With DFT-PBEsol, we obtain for Sc4InN5 (Immm) an E_f of -1.59 eV atom⁻¹.

With DFT-PBE, we obtain for LuTaO4 (P-4m2) (remark: doubtful) an average electron effective mass of 0.62 m0.

Calculations on InBN2 (P3m1) with DFT-PBEsol (remark: doubtful) yield a direction-averaged optical dielectric constant of 8.082 and a zero-frequency electronic refractive index (directional average) of 2.843.

With DFT-PBEsol, we obtain for ZrNbCN (P3m1) a theoretical energy band gap of 0.00 eV.

Calculations on AuAgBrI (P3m1) with PBE+D3(BJ) (remark: doubtful: the gap is so narrow that the bands may be inverted) yield a hole conductivity effective mass (directional harmonic mean) of 0.555 m0.

With PET-OMat-S (machine-learned potential), we obtain for K2Hg3Pb2S8 (C2) a lowest zone-centre optic mode frequency (negative when imaginary) of 23.86 1/cm.

With PET-MAD-S 1.6 (machine-learned potential), we obtain for rhombohedral Bi (R-3m) (biaxial ε_∥ = -0.75%, (0001) plane) (remark: without LO-TO splitting) a highest phonon wavenumber at q = 0 (without LO–TO splitting) of 111 1/cm. When unstrained Bi (rhombohedral, R-3m) is measured, the highest zone-centre phonon is 100 cm⁻¹ (inelastic neutron scattering).

With MS2, we obtain for Hf3ZrO8 (P-4m2) (biaxial ε_∥ = +2.4%, (001) plane) a theoretical minimum direct energy gap of 4.270 eV.

With DFT (r2SCAN), we obtain for Nb3CN2 (Amm2) an E_f of -1.04 eV atom⁻¹.

Calculations on CoBC (P-6m2) (at a pressure of 1.5 GPa) with SCAN yield a magnetization M of 0.62 μB/atom.

Calculations on LaYNb2O8 (C2) with DFT-PBEsol yield a V/N of 12.8 Å^3/atom.

Calculations on SnGeSi2O8 (P3m1) with DFT-PBEsol yield an average electron effective mass of 0.59 m0.